| formula | symmetry | system | functional | remark | result |
|---|---|---|---|---|---|
| NbTeS | Cm | - | rVV10 | - | mean atomic volume 23.3 A^3/atom |
| In3BiTe4 | I4/mmm | - | HSE06 | - | DOS within ~0.4 eV of EF 0.416 states/eV per atom |
| L10 VIr | - | point defect Ru_{Ir}, 1 in 16 | HSE06 | doubtful: the cells may differ in a second way, such as a distortion that only some of them made, so their differences needn't come from the stated change | DOS within ~0.4 eV of EF 0.544 states/eV per atom |
| PtCoO2 | R-3m | point defect F_{O}, 1 in 14 | PBEsol | - | ΔE_sub 1.19 eV |
| Rb2CoO3(001) slab | Cmce | 13.0 Å film | PBEsol | not the ground state | E_surf 0.24 J/m2 |
| Sc7Hf2 | P-31m | neutral H interstitial, 27-atom cell | r²SCAN+SOC | - | DOS within ~0.4 eV of EF 1.419 states/eV per atom |
| Ga2Se2Te | I41md | Hg substituting for Ga, 1 in 16 | HLE17 | - | net μ_spin per cell 1.004 Bohr magnetons; maximum spin magnetic moment on a single atom 0.225 Bohr magnetons |
| Ti5Ta(10-10) slab | P-62m | 13.0 Å film | PET-OMat-S (machine-learned potential) | - | E_surf 1.77 J/m2 |
| YbB6 (ytterbium hexaboride) | Pm-3m | (110) surface, 5.8 Å film | r2SCAN | - | E_surf 3.21 J/m2 |
| rutile hafnium(IV) oxide(001) slab | P42/mnm | 8.0 Å film | r2SCAN | - | E_surf 2.31 J/m2 |
| Ti2MoNi | P4/mmm | - | SevenNet-l3i5 (machine-learned potential) | - | stiffness matrix element C44 52.63 GPa; Poisson's ratio (Voigt–Reuss–Hill average) 0.368; longitudinal sound velocity vl (polycrystalline) 5.879 km s⁻¹; transverse acoustic velocity vT in polycrystalline form 2.684 km s⁻¹; ΘD (elastic) 367.6 K |
| ScNbPt2Sn2(100) slab | Pmn21 | 8.8 Å film | rev-vdW-DF2 | doubtful: it includes the strain energy of another functional's geometry | E_surf 1.78 J/m2 |
| VPt3 | P21/m | - | HSE06 | - | computed band gap 0.00 eV |
| Cs2RuO2Cl4 | I4/mmm | - | MS-PBEl | doubtful: it includes the strain energy of another functional's geometry | E_f -1.25 eV per atom |
| MgLa2Al | Fm-3m | (110) surface, 13.5 Å film | SevenNet-l3i5 (machine-learned potential) | - | E_surf 0.57 J/m2 |
| ordered Mg0.5Zn0.5Se0.75Te0.25(010) slab | Cm | 10.4 Å film | r²SCAN+D3(BJ) | - | E_surf 0.56 J/m2 |
| Ti3NSe(110) slab | Cmcm | 12.2 Å film | LDA | - | DOS within ~0.2 eV of EF 0.636 states/eV per atom |
| TiV5Sn2 | P-4m2 | - | r2SCAN | - | lattice constant a 5.021 Å; lattice parameter c 4.906 Å |
| Mg2Pd3Sb | P-3m1 | (10-10) surface, 11.7 Å film | PBEsol | - | work function Φ 4.34 eV |
| ordered Si0.5Ge0.5(100) slab | C2 | 12.3 Å film, hydrogen-capped | HSE06 | - | computed Eg^dir 2.063 eV |
| ordered Sc0.75Al0.25N | P-43m | - | PBEsol | - | ΘD (elastic) 537.8 K |
| SrPtZn | Pnma | (010) surface, 8.9 Å film | r2SCAN | doubtful | DOS within ~0.2 eV of EF 0.371 states/eV per atom |
| Ca5Zn3 | Fmmm | point defect Mg_{Zn} (site 2 of 3), 1 in 12 | HSE06 | - | ΔE_sub 0.58 eV |
| LaRu2GeSi(100) slab | I4mm | 6.3 Å film | HSE12 | - | work function Φ 4.12 eV |